{"compound": "PtGeSe", "space_group": "R3", "method": "HSE06", "band gap by HSE06 [eV]": 1.11}
{"compound": "MgSn3Te4", "space_group": "I4/mmm, tetragonal", "method": "HSE06", "band gap by HSE06 [eV]": 0.00}